DFT (PBEsol) gives a sheet of HfTi2Se6 a calculated band gap E$_g$ of 0.0 eV. PBE0@PBE gives N$_2$SiZn (R3m) a calculated band gap E$_g$ of 2.7 eV.